We ran DFT-PBEsol on the band of the Ta-O stretch of OH bonded to Hf and Ta (one mode per cell) at the reacting site after the step Ta-O-H* + HfCl4 → Ta-O-HfCl3* + HCl (earlier: TaCl5 binds at O-H and loses Cl as HCl, then H2O replaces the grafted group's Cl with OH, releasing HCl (four times)) on α-cristobalite SiO2(101) with 4.9 single silanols per nm² (1.6 nm² cell) (remark: such values missed their lab check in r2SCAN+rVV10; the product may have lower forms) and found that its harmonic wavenumber is 477 cm-1.